Calculated properties

Q: What does PBEsol give for Cs2HfCl4Br2 (I4/mmm) (remark: without LO-TO splitting)?
A: The ω_max(Γ) is 305 cm^-1.

Q: What does HISS give for ordered AlP₀.₅As₀.₅ (P3m1, trigonal) (remark: without LO-TO splitting)?
A: The ω_max(Γ) is 484 cm^-1.